{"compound": "gas-phase fragmentation of CaF⁺ to F⁺ and neutral Ca", "method": "ωB97M-V//ωB97X-D3(BJ)", "remark": "not checked against measurements", "dissociation energy D_0 [eV]": 17.06}
{"compound": "gas-phase dissociation AlH(NEt2)⁺ → Al(NEt2)⁺ + H", "method": "ωB97M-V//ωB97X-D3(BJ)", "remark": "not checked against measurements", "dissociation energy D_0 [eV]": 3.38}
{"compound": "gas-phase dissociation Co(EtCp)⁻ → Co⁻ + EtCp", "method": "ωB97M-V//ωB97X-D3(BJ)", "remark": "not checked against measurements; unsure, as CCSD(T) disagrees", "dissociation energy D_0 [eV]": 2.60}
{"compound": "the gas-phase dissociation In(vinyl)⁻ → In⁻ + C2H3", "method": "ωB97M-V//ωB97X-D3(BJ)", "remark": "not checked against measurements; an atom's spin-orbit lowering may be too small", "dissociation energy D_0 [eV]": 2.55}
{"compound": "gas-phase reaction RuO2H⁻ → RuO2 + H⁻", "method": "ωB97M-V//ωB97X-D3(BJ)", "remark": "not checked against measurements", "dissociation energy D_0 [eV]": 4.65}
{"compound": "gas-phase reaction POI⁻ → PO + I⁻", "method": "ωB97M-V//ωB97X-D3(BJ)", "remark": "not checked against measurements", "dissociation energy D_0 [eV]": 1.05}
{"compound": "gas-phase dissociation Htfac⁺ (rearranged) → CH3C(O)CHC(CF2)OH + F⁺", "system": "parent molecule: trifluoroacetylacetone (enol)", "method": "ωB97M-V//ωB97X-D3(BJ)", "remark": "not checked against measurements", "dissociation energy D_0 [eV]": 13.02}
{"compound": "gas-phase dissociation Sn(OH)(Me-amd)⁻ (rearranged) → Sn(Me-amd)⁻ (rearranged) + OH", "system": "Me-amd: N,N'-dimethylacetamidinato", "method": "ωB97M-V//ωB97X-D3(BJ)", "remark": "not checked against measurements; a ground state's spin is unsure", "dissociation energy D_0 [eV]": 4.09}
{"compound": "gas-phase dissociation SnCl(NMe2)2⁺ → Sn(NMe2)2 + Cl⁺", "method": "ωB97M-V//ωB97X-D3(BJ)", "remark": "not checked against measurements; a ground state's spin is unsure", "dissociation energy D_0 [eV]": 8.29}
{"compound": "the gas-phase dissociation Nb(NtBu)F⁺ → NbF + NtBu⁺ (rearranged)", "method": "ωB97M-V//ωB97X-D3(BJ)", "remark": "not checked against measurements", "dissociation energy D_0 [eV]": 4.40}
{"compound": "AsH2I⁻(g) → AsH2⁻(g) + I(g)", "method": "ωB97M-V//ωB97X-D3(BJ)", "remark": "not checked against measurements", "dissociation energy D_0 [eV]": 2.08}
{"compound": "dissociation of Ni(NH2)2⁺ into Ni(NH2)⁺ and NH2 in the gas phase", "method": "ωB97M-V//ωB97X-D3(BJ)", "remark": "not checked against measurements; a ground state's spin is unsure; spin-contaminated", "dissociation energy D_0 [eV]": 2.52}
{"compound": "[P(SH)]⁺ → [SH]⁺ + P (gas phase)", "method": "ωB97M-V//ωB97X-D3(BJ)", "remark": "not checked against measurements", "dissociation energy D_0 [eV]": 5.01}
{"compound": "the gas-phase dissociation MoOF⁻ → MoO + F⁻", "method": "ωB97M-V//ωB97X-D3(BJ)", "remark": "not checked against measurements", "dissociation energy D_0 [eV]": 4.06}
{"compound": "gas-phase reaction W(CO)4(OH2)⁻ → W(CO)4⁻ + H2O", "method": "ωB97M-V//ωB97X-D3(BJ)", "remark": "not checked against measurements", "dissociation energy D_0 [eV]": 0.49}
{"compound": "the gas-phase dissociation NH⁺ → N + H⁺", "method": "ωB97M-V//ωB97X-D3(BJ)", "remark": "not checked against measurements; a ground state's spin is unsure", "dissociation energy D_0 [eV]": 3.47}
{"compound": "gas-phase dissociation Rh(MeCp)(C2H4)⁻ → Rh(C2H4) + MeCp⁻", "method": "ωB97M-V//ωB97X-D3(BJ)", "remark": "not checked against measurements", "dissociation energy D_0 [eV]": 2.49}
{"compound": "reaction SnCl⁻(g) → Sn(g) + Cl⁻(g)", "method": "ωB97M-V//ωB97X-D3(BJ)", "remark": "not checked against measurements; an atom's spin-orbit lowering may be too small", "dissociation energy D_0 [eV]": 1.60}
{"compound": "gas-phase reaction IF6⁻ → IF5 + F⁻", "method": "ωB97M-V//ωB97X-D3(BJ)", "remark": "not checked against measurements", "dissociation energy D_0 [eV]": 2.88}
{"compound": "the gas-phase dissociation Ti(NEt2)⁻ → Ti + NEt2⁻", "method": "ωB97M-V//ωB97X-D3(BJ)", "remark": "not checked against measurements; a ground state's spin is unsure", "dissociation energy D_0 [eV]": 2.74}
{"compound": "gas-phase dissociation Ir(O2CH)⁻ (rearranged) → Ir + O2CH⁻", "method": "ωB97M-V//ωB97X-D3(BJ)", "remark": "not checked against measurements; a ground state's spin is unsure", "dissociation energy D_0 [eV]": 1.72}
{"compound": "reaction MnBr2⁺(g) → MnBr(g) + Br⁺(g)", "method": "ωB97M-V//ωB97X-D3(BJ)", "remark": "not checked against measurements; spin-contaminated", "dissociation energy D_0 [eV]": 5.37}
{"compound": "gas-phase dissociation NbCl5(AsH3)⁺ (in loosely held pieces) → NbCl4(AsH3) + Cl⁺", "method": "ωB97M-V//ωB97X-D3(BJ)", "remark": "not checked against measurements; DFT may falsely share the charge between the ion's pieces", "dissociation energy D_0 [eV]": 6.57}
{"compound": "the gas-phase dissociation IrMe(CO)4⁺ → IrMe(CO)3⁺ + CO", "method": "ωB97M-V//ωB97X-D3(BJ)", "remark": "not checked against measurements; far from the other functionals", "dissociation energy D_0 [eV]": 1.24}
{"compound": "gas-phase dissociation SnMe3(OH)⁻ → SnMe3⁻ + OH", "method": "ωB97M-V//ωB97X-D3(BJ)", "remark": "not checked against measurements; the ion is at best metastable", "dissociation energy D_0 [eV]": 2.12}
{"compound": "[B(NH3)]⁺ → [NH3]⁺ + B (gas phase)", "method": "ωB97M-V//ωB97X-D3(BJ)", "remark": "not checked against measurements", "dissociation energy D_0 [eV]": 4.89}
{"compound": "reaction HfF2(NH2)⁺(g) → HfF2(g) + NH2⁺(g)", "method": "ωB97M-V//ωB97X-D3(BJ)", "remark": "not checked against measurements; the spin-orbit correction may lower a closed shell slightly too much", "dissociation energy D_0 [eV]": 8.28}
{"compound": "TaI4⁻(g) → TaI3⁻(g) + I(g)", "method": "ωB97M-V//ωB97X-D3(BJ)", "remark": "not checked against measurements", "dissociation energy D_0 [eV]": 3.55}
{"compound": "gas-phase dissociation SnH2(iPr)⁻ → SnH2⁻ + iPr", "method": "ωB97M-V//ωB97X-D3(BJ)", "remark": "not checked against measurements", "dissociation energy D_0 [eV]": 2.03}
{"compound": "gas-phase dissociation RuCpCl(CO)⁺ → RuCp(CO) + Cl⁺", "method": "ωB97M-V//ωB97X-D3(BJ)", "remark": "not checked against measurements", "dissociation energy D_0 [eV]": 9.17}
{"compound": "gas-phase reaction SeO2(OH)2⁻ → SeO2(OH)⁻ + OH", "method": "ωB97M-V//ωB97X-D3(BJ)", "remark": "not checked against measurements", "dissociation energy D_0 [eV]": 0.64}
{"compound": "gas-phase dissociation AlH3(SMe2)⁻ (in loosely held pieces) → AlH2(SMe2)⁻ + H", "method": "ωB97M-V//ωB97X-D3(BJ)", "remark": "not checked against measurements", "dissociation energy D_0 [eV]": 3.45}